α-cristobalite SiO2(101) with 4.9 single silanols per nm², reaction O-MoCl4* + H2S → O-MoCl3(SH)* + HCl (co-reactant's ligand exchange; following O-H* + MoCl5 → O-MoCl4* + HCl; the grafted Mo is bonded to one O of the surface), 1.63 nm² cell | transition-state theory on HSE06-D3(BJ)//r2SCAN+rVV10 with a ωB97M-V cluster correction (remark: r2SCAN+rVV10 missed its lab check on barriers; the products lie above the transition state) | log10 of the surface reaction rate constant in s⁻¹, starting from the adsorbed state, at 300 °C: 6.6 | log10 of the surface reaction rate constant in s⁻¹, starting from the adsorbed state, at 400 °C: 7.5